{"formula": "Hf15 O32 W1", "sg": "P1, triclinic", "xc": "r²SCAN", "density [g cm⁻³]": 10.16, "E_compound − E_competing phases [meV per atom]": 24, "energy of cohesion [eV per atom]": 7.72}
{"formula": "Al3 Ni1 O16 V4", "sg": "P1, triclinic", "xc": "r²SCAN+U", "energy to create one oxygen vacancy on a crystal facet [eV]": 0.14}